diffusion of the interstitial O along the (103)[010] symmetric tilt grain boundary in C11b WSi2 by RPBE (remark: not checked against measurements) → energy change on moving the defect from bulk WSi2 to the boundary (negative if energetically favourable) -1.29 eV